Simulation summary

Within r2SCAN molecular dynamics, the B recoil in BN [#216] (bonded to 4 N, 184-atom cell at 0 K, kicked along [-1 -0.72 0.65], 11° from pointing at a bonded neighbour, on a line that passes 0.3 Å from the N atom 1.5 Å ahead) (remark: not checked against measurements) is found to have a threshold displacement energy for any permanent damage of 34.2 eV and a threshold displacement energy for Frenkel pair formation (not necessarily involving the struck atom) of 34.2 eV.